Calculated properties

compound & system & method & remark & core-level Hf 4f7/2 binding-energy shift (relative to the substrate's own line) [eV] & initial-state part of the Hf 4f7/2 shift (relative to the substrate's own line) [eV] & final-state (screening) part of the Hf 4f7/2 shift (relative to the substrate's own line) [eV] \\
\hline
fluorinated (001) surface of monoclinic HfO2 with a bridging F coverage of 7.6 nm⁻² & surface Hf atom (bonded to 4 O and 2 F, and to Cl of the adsorbate; 0.9 Å below the adsorbate-free surface's top heavy atom) beside reacted SiCl4 (split into Cl3Si (on Hf and O) and Cl (on Hf)), surface coverage 0.95 nm⁻² & r2SCAN ΔSCF on r2SCAN+rVV10 geometries & its lab check passed, but had no case like this; one of several forms of this termination; the surface is metastable, as it has a lower form; other products may be lower; less sure for a transition metal in a compound & 0.62 & 0.45 & 0.17 \\